DFT results

Calculations on CuInAl4S8 in R3m with r2SCAN with the gap of HSE06, with independent particles yield a film extinction coefficient at 193 nm of 1.50 and an optical constant n of the film at a wavelength of 193 nm of 3.11.

With r2SCAN+rVV10, with independent particles, we obtain for Pd2BiTe in P-6m2 a film extinction coefficient at 193 nm of 1.74 and an optical constant n of the film at a wavelength of 193 nm of 1.23.

Calculations on Mg2ZrIr3 in Cmmm with r2SCAN, with independent particles yield a film extinction coefficient at 193 nm of 2.17, an optical constant n of the film at a wavelength of 193 nm of 1.40 and a layer thickness d (OD = 3, λ = 193 nm) of 50 nm.

With r2SCAN+U with the gap of HSE06, with independent particles, we obtain for CaCu2Sc2O6 in C2/m a film extinction coefficient at 193 nm of 0.65 and an optical constant n of the film at a wavelength of 193 nm of 2.49.

Calculations on Zr2Pd in Cmcm with r2SCAN, with independent particles yield a film extinction coefficient at 193 nm of 2.23, an optical constant n of the film at a wavelength of 193 nm of 1.16 and a layer thickness d (OD = 3, λ = 193 nm) of 50 nm.

Calculations on lanthanum gallium garnet in Ia-3d with r2SCAN with the gap of HSE06, with independent particles yield a film extinction coefficient at 193 nm of 0.25 and an optical constant n of the film at a wavelength of 193 nm of 2.40.

With r2SCAN, with independent particles, we obtain for Zr6AlO in R-3 a film extinction coefficient at 193 nm of 1.96, an optical constant n of the film at a wavelength of 193 nm of 1.32 and a layer thickness d (OD = 3, λ = 193 nm) of 56 nm.

With r2SCAN, with independent particles, we obtain for Mn2Ru4GaGe in R-3m a film extinction coefficient at 193 nm of 2.19, an optical constant n of the film at a wavelength of 193 nm of 1.53 and a layer thickness d (OD = 3, λ = 193 nm) of 50 nm.

With r2SCAN+rVV10 with the gap of HSE06, with independent particles, we obtain for scandium(III) telluride in C2/m a film extinction coefficient at 193 nm of 1.64 and an optical constant n of the film at a wavelength of 193 nm of 1.70.

With r2SCAN+rVV10, with independent particles, we obtain for Th4SiBi3 in P2/c a film extinction coefficient at 193 nm of 2.51 and an optical constant n of the film at a wavelength of 193 nm of 1.09.

With r2SCAN with the gap of HSE06, with independent particles, we obtain for Ca3Ti2O7 in Cmc21 a film extinction coefficient at 193 nm of 1.25 and an optical constant n of the film at a wavelength of 193 nm of 1.87.